According to ωB97X-D3(BJ), the transition state of the gas-phase reaction Si(CH3)3(NHSi(CH3)3) + cyclo[NHSiH2NHSiH2] → Si(CH3)3(NHSiH2NHSiH2NHSi(CH3)3) (singlet path; second reactant: a molecular model of a silazane ring of two Si; surface modeled: silicon nitride) has a magnitude of the imaginary frequency of 110 cm-1 and a total Hirshfeld charge on the first reactant's atoms of 0.10 e.
At the ωB97X-D3(BJ) level, the gas-phase TS for protolytic formation of W(NH2NH)F5 from WF6 and N2H4 with release of HF (on the singlet surface) shows a magnitude of the imaginary frequency of 169 cm-1 and a total Hirshfeld charge on the first reactant's atoms of -0.13 e.
According to ωB97X-D3(BJ), the transition structure for the gas-phase conversion of HfCl4 and Si(NH2)3 into HfCl3 and SiCl(NH2)3 (doublet path; second reactant: a molecular model of a K centre, which is a threefold Si with an unpaired electron; surface modeled: silicon nitride) (remark: another of the model's groups binds in the highest saddle, which may lie too low) has a magnitude of the imaginary frequency of 70 cm-1, a Hf-N distance (additional bond between the two reactants) of 2.37 Å, a Hf-N Mayer bond order (additional bond between the two reactants) of 0.38, a Hf-Si distance (additional bond between the two reactants) of 2.78 Å, a Hf-Si Mayer bond order (additional bond between the two reactants) of 0.51 and a total Hirshfeld charge on the first reactant's atoms of -0.30 e.
At the ωB97X-D3(BJ) level, the transition state of the gas-phase ligand exchange Pt(MeCp)(CH3)3 + SiH2Cl2 → Pt(MeCp)(CH3)2Cl + SiH2ClCH3 (singlet path) shows a magnitude of the imaginary frequency of 113 cm-1 and a total Hirshfeld charge on the first reactant's atoms of 0.57 e.
According to ωB97X-D3(BJ), the gas-phase TS for protolytic formation of Co(CH3O)(CO)3 from Co(CH2CHCH2)(CO)3 and CH3OH with release of CH3CHCH2 (on the singlet surface) has a magnitude of the imaginary frequency of 1362 cm-1 and a total Hirshfeld charge on the first reactant's atoms of 0.00 e.
At the ωB97X-V level, the gas-phase ligand-exchange TS for MoOCl4 + AlH3 → MoH(O)Cl3 + AlH2Cl (singlet channel, step 2 out of 2) shows a magnitude of the imaginary frequency of 114 cm-1, a Mo-Al distance (additional bond between the two reactants) of 3.24 Å, a Mo-Al Mayer bond order (additional bond between the two reactants) of 0.18 and a total Hirshfeld charge on the first reactant's atoms of -0.05 e.
According to ωB97X-D3(BJ), the transition state of the gas-phase abstraction Ru(dmbd)(CO)3 + NH2 → Ru(CH3C(CH2)C(CH2)CH2)(CO)3 + NH3 (doublet path; dmbd: 2,3-dimethylbutadiene) has a magnitude of the imaginary frequency of 1826 cm-1, a total Hirshfeld charge on the first reactant's atoms of 0.05 e and a net spin population on the first reactant's atoms of 0.45.
At the ωB97X-D3(BJ) level, the transition state of the gas-phase oxygen transfer Ni(CO)3 + N2O → NiO(CO)3 + N2 (triplet path) shows a magnitude of the imaginary frequency of 57 cm-1, a Ni-N distance (shorter additional bond between the two reactants) of 2.22 Å, a Ni-N Mayer bond order (shorter additional bond between the two reactants) of 0.35, a Ni-N distance (longer additional bond between the two reactants) of 2.27 Å, a Ni-N Mayer bond order (longer additional bond between the two reactants) of 0.24 and a total Hirshfeld charge on the first reactant's atoms of 0.42 e.
At the ωB97X-D3(BJ) level, the transition state of the gas-phase ligand exchange Rh(C2H4)2Cp + AlCl3 → Rh(C2H4)2Cl + AlCpCl2 (singlet channel, step 1 out of 2) shows a magnitude of the imaginary frequency of 42 cm-1 and a total Hirshfeld charge on the first reactant's atoms of 0.33 e.
According to ωB97X-D3(BJ), the transition state of the gas-phase insertion MoF6 + SiCl2 → Mo(SiCl2F)F5 (singlet path) has a magnitude of the imaginary frequency of 113 cm-1 and a total Hirshfeld charge on the first reactant's atoms of 0.01 e.
According to ωB97X-D3(BJ), the transition state of the gas-phase reaction SiCl3(CH2CH2CH3) + SiH3NHSiH3 → SiCl2(N(SiH3)2)(CH2CH2CH3) + HCl (singlet path; second reactant: a molecular model of an imide bridge; surface modeled: silicon nitride) has a magnitude of the imaginary frequency of 134 cm-1 and a total Hirshfeld charge on the first reactant's atoms of -0.24 e.
According to ωB97X-D3(BJ), the transition state of the gas-phase reaction MoH2Cp2 + Si(OH)2(OSiH3)2 → MoH(OSi(OH)(OSiH3)2)Cp2 + H2 (singlet path; second reactant: a molecular model of a geminal silanol; surface modeled: silica) has a magnitude of the imaginary frequency of 582 cm-1, a Mo-H distance (additional bond between the two reactants) of 2.38 Å, a Mo-H Mayer bond order (additional bond between the two reactants) of 0.19 and a total Hirshfeld charge on the first reactant's atoms of 0.59 e.
According to ωB97X-D3(BJ), the gas-phase TS for protolytic formation of SiCl3OCHO from SiCl4 and HCOOH with release of HCl (on the singlet surface) has a magnitude of the imaginary frequency of 214 cm-1 and a total Hirshfeld charge on the first reactant's atoms of -0.21 e.
At the ωB97X-D3(BJ) level, the transition state for the gas-phase silylation reaction RuCl2(CO)3 + Si2H6 → Ru(SiH3)Cl(CO)3 + SiH3Cl (on the singlet surface) shows a magnitude of the imaginary frequency of 153 cm-1, a Ru-Si distance (additional bond between the two reactants) of 2.78 Å, a Ru-Si Mayer bond order (additional bond between the two reactants) of 0.33 and a total Hirshfeld charge on the first reactant's atoms of 0.08 e.
According to ωB97X-D3(BJ), the transition state of the gas-phase reaction Ru(C2H5)Cp(CO)2 + cyclo[CH2SiH2CH2SiH2] → Ru(CH2SiH2CH2SiH2CH2CH3)Cp(CO)2 (singlet path, step 1 of 2; second reactant: a molecular model of a carbosilane ring of two Si; surface modeled: a low-k organosilicate) has a magnitude of the imaginary frequency of 104 cm-1, a Ru-Si distance (additional bond between the two reactants) of 2.72 Å, a Ru-Si Mayer bond order (additional bond between the two reactants) of 0.30 and a total Hirshfeld charge on the first reactant's atoms of -0.03 e.
At the ωB97X-D3(BJ) level, the transition state of the gas-phase ligand exchange Si(CH3)3(N(CH3)2) + AlCl3 → SiCl(CH3)2(N(CH3)2) + Al(CH3)Cl2 (on the singlet surface) shows a magnitude of the imaginary frequency of 88 cm-1 and a total Hirshfeld charge on the first reactant's atoms of 0.42 e.
At the ωB97X-D3(BJ) level, the transition state of the gas-phase protolysis Ir(MeCp)(chd) + N2H4 → Ir(NH2NH)(chd) + MeCpH (singlet path; MeCpH: 1-methylcyclopentadiene, chd: 1,3-cyclohexadiene) shows a magnitude of the imaginary frequency of 1527 cm-1 and a total Hirshfeld charge on the first reactant's atoms of -0.22 e.
At the ωB97X-D3(BJ) level, the transition state of the gas-phase reaction Hf(CH3)2Cp2 + cyclo[NHSiH2NHSiH2] → Hf(NHSiH2NHSiH2CH3)(CH3)Cp2 (singlet path; second reactant: a molecular model of a silazane ring of two Si; surface modeled: silicon nitride) shows a magnitude of the imaginary frequency of 148 cm-1, a Hf-Si distance (additional bond between the two reactants) of 3.25 Å, a Hf-Si Mayer bond order (additional bond between the two reactants) of 0.17 and a total Hirshfeld charge on the first reactant's atoms of 0.04 e.
At the ωB97X-D3(BJ) level, the transition state of the gas-phase reaction HfCpCl3 + B(OH)(OSiH3)2 → Hf(OB(OSiH3)2)CpCl2 + HCl (singlet path; second reactant: a molecular model of boron's hydroxyl; surface modeled: silica) shows a magnitude of the imaginary frequency of 305 cm-1 and a total Hirshfeld charge on the first reactant's atoms of 0.10 e.
According to ωB97X-D3(BJ), the gas-phase ligand-exchange TS for In(CH3)3 + SiH2Cl2 → In(CH3)2Cl + SiH2ClCH3 (on the singlet surface) has a magnitude of the imaginary frequency of 84 cm-1 and a total Hirshfeld charge on the first reactant's atoms of 0.24 e.
According to ωB97X-D3(BJ), the transition state of the gas-phase protolysis MnCp2 + N2H4 → Mn(NH2NH)Cp + CpH (sextet path) has a magnitude of the imaginary frequency of 785 cm-1, a total Hirshfeld charge on the first reactant's atoms of 0.03 e and a net spin population on the first reactant's atoms of 4.85.
At the ωB97X-D3(BJ) level, the transition state of the gas-phase reaction SiCl(CH3)3 + Si(OSiH3)3 → Si(CH3)3 + SiCl(OSiH3)3 (doublet path; second reactant: a molecular model of an E′ centre, which is a threefold Si with an unpaired electron; surface modeled: silica) shows a magnitude of the imaginary frequency of 103 cm-1, a Si-Si distance (additional bond between the two reactants) of 2.56 Å, a Si-Si Mayer bond order (additional bond between the two reactants) of 0.53, a total Hirshfeld charge on the first reactant's atoms of 0.09 e and a net spin population on the first reactant's atoms of 0.64.
At the ωB97X-D3(BJ) level, the transition state of the gas-phase reaction SiCl(CH3)3 + SiH3NHSiH3 → Si(CH3)3(N(SiH3)2) + HCl (singlet path; second reactant: a molecular model of an imide bridge; surface modeled: silicon nitride) shows a magnitude of the imaginary frequency of 129 cm-1 and a total Hirshfeld charge on the first reactant's atoms of -0.21 e.
At the ωB97X-D3(BJ) level, the transition state of the gas-phase protolysis Ni(tmeda)Cl2 + HCOOH → Ni(tmeda)(HCOO)Cl + HCl (triplet path; tmeda: tetramethylethylenediamine) shows a magnitude of the imaginary frequency of 88 cm-1, a total Hirshfeld charge on the first reactant's atoms of 0.23 e and a net spin population on the first reactant's atoms of 1.95.